polar o-ZrO2 co-doped on the cation sublattice with Ge (6.25%) and Ti (6.25%), σ = 0, single SQS configuration, Zr28Ge2Ti2O64 by DFT-r2SCAN (remark: not checked against measurements; the polar phase is strongly distorted) => unit-cell dimension a 5.343 Å, unit-cell parameter b 5.033 Å, c lattice parameter 5.079 Å
wurtzite-type GaN with strontium substituted on 16.7% and tin on 16.7% of the cation sites, σ = 0, single SQS configuration, Ga32Sr8Sn8N48 by DFT-PBEsol (remark: not checked against measurements) => unit-cell dimension a 3.364 Å, c lattice parameter 5.425 Å
zincblende ZnO with 16.7% Mn cation substitution, σ = 0, single SQS configuration, Zn40Mn8O48 by r²SCAN+rVV10 (remark: not checked against measurements; an electronic state is unsure) => unit-cell dimension a 4.568 Å
polar orthorhombic (Pca21) ZrO2 with Y on 6.25% of the cation sites and Cl on 3.12% of the anion sites, stress-free, one quasi-random Zr30Y2O62Cl2 cell by DFT-HSE06 (remark: not checked against measurements) => unit-cell dimension a 5.312 Å, unit-cell parameter b 5.111 Å, c lattice parameter 5.126 Å
TaAl3 [I4/mmm], D022 structure, under a constant hydrostatic tension of 2 GPa by RPBE => length of lattice vector a 3.902 Å, unit-cell parameter c 8.658 Å
8-formula-unit SrTiO3 perovskite supercell with 4 Ba substituted for Sr and 4 Hf for Ti, single SQS, fully relaxed, space group Cc, pseudocubic a ≤ b ≤ c by DFT (LDA) (remark: not checked against measurements) => length of lattice vector a 3.986 Å, b lattice parameter 4.007 Å, unit cell parameter c 4.007 Å, cell volume per formula unit 64.01 Å3, mean octahedron–anion–octahedron bond angle 168.1 deg, max(abs(α − 90°), abs(β − 90°), abs(γ − 90°)) 0.2 deg
planar-constrained hexagonal h-AlN with 12.5% of the cations replaced by Li and 12.5% by P, σ = 0, single SQS configuration, Al36Li6P6N48 by r²SCAN+rVV10 (remark: not checked against measurements) => unit-cell dimension a 3.285 Å, c lattice parameter 4.105 Å
planar-constrained hexagonal h-AlN with 8.33% of the cations replaced by Mg and 8.33% by Si, on a wurtzite-phase (0001) template at -3% epitaxial strain, single quasirandom Al40Mg4Si4N48 supercell by DFT-r2SCAN (remark: not checked against measurements) => unit-cell dimension a 3.019 Å, c lattice parameter 4.742 Å
perovskite CaTiO3 with 1 La for Ca and 1 K for Ca in 8 formula units, lowest arrangement found, stress-free, space group R3, pseudocubic axes a ≤ b ≤ c by r²SCAN+rVV10 (remark: not checked against measurements) => length of lattice vector a 3.843 Å, b lattice parameter 3.843 Å, unit cell parameter c 3.843 Å, cell volume per formula unit 56.76 Å3
planar-constrained hexagonal h-AlN with 8.33% of the cations replaced by Li and 16.7% by Ti, σ = 0, single SQS configuration, Al36Ti8Li4N48 by DFT-r2SCAN (remark: not checked against measurements) => unit-cell dimension a 3.345 Å, c lattice parameter 4.137 Å
rock salt Zn0.67Mg0.33O with Sc on 8.33% of the cation sites and compensating vacancies on 4.17% of the cation sites, stress-free, one quasi-random Zn26Mg16Sc4O48 cell by DFT (LDA) (remark: not checked against measurements) => unit-cell dimension a 4.209 Å
Al0.75Sc0.25N:Hf,C (layered hexagonal, planarity enforced, Hf = 2.08% of cations, C = 2.08% of anions), σ = 0, single SQS configuration, Al35Sc12HfCN47 by DFT-r2SCAN (remark: not checked against measurements) => unit-cell dimension a 3.409 Å, c lattice parameter 4.280 Å